Simulation summary

N1 Zn1 Zr6 (#2)
functional: r2SCAN
mass per unit volume: 6.59 g/cm³
energy above the convex hull of competing phases: 113 meV per atom
energy of cohesion: 5.57 eV/atom
DOS at the Fermi level: 0.78 per eV per atom

stannite copper zinc germanium sulfide (I-42m, #121)
functional: HISS
calculated electronic band gap at the HISS level: 2.19 eV
calculated HISS minimum direct gap minus fundamental gap: 0.00 eV
lab value: band gap = 2.25 eV (stannite, 300 K, direct)

Ni1 P1 Zr4 (#125)
functional: r2SCAN
rigidity modulus: 38 GPa
E-modulus: 103 GPa

Cd1 Mg12 O36 Zn23 (#8)
functional: r2SCANh
calculated bandgap: 2.8 eV

Pr12Ni6Sb (Im-3)
functional: r2SCAN+rVV10
rigidity modulus: 13 GPa
E-modulus: 36 GPa

Co1 V3 (#223)
functional: r2SCAN
magnetization M: 0.0 μ_B/atom

Ga1 S27 Zn26 (#216)
functional: PBEsol
mass per unit volume: 4.18 g/cm³
energy above the convex hull of competing phases: 25 meV per atom
DOS at the Fermi level: 0.09 per eV per atom

Be1 Hg8 Mg8 Se32 Zn15 (#81)
functional: HSEsol
magnetization M: 0.0 μ_B/atom

OsPt15Si8 (F-43m)
functional: r2SCAN
rigidity modulus: 72 GPa
E-modulus: 196 GPa

Hg1 Mg1 S4 Zn2 (#121)
functional: G0W0 with spin-orbit coupling
calculated bandgap: 3.0 eV

Se1 Si1 (#36)
functional: HSE06
calculated smallest direct gap: 0.99 eV
calculated electronic band gap E$_g$ with SOC included: 0.90 eV

O4 W1 Zn2 (#15), $\mathrm{Ir_{W}}$ center
functional: r2SCAN, against HSE06's band edges
defect-related photoluminescence (PL) peak energy: 0.10 eV
classical capture barrier height in the configuration coordinate diagram: 0.00 eV

As7 Bi24 S48 Ta1 (#1)
functional: HSE06
calculated smallest direct gap: 1.49 eV

(201)-oriented C1 Hf6 N2 surface (#162)
functional: r2SCAN
E$_{surf}$: 1.9 J m⁻²

D03 Fe$_3$Ga, neutral $\mathrm{V_{Fe}}$ center
functional: r2SCAN
change in total cell magnetization due to one vacancy: -2.4 μB

(0001)-oriented As1 Sn1 Te3 surface (#160)
functional: r2SCAN
E$_{surf}$: 0.1 J m⁻²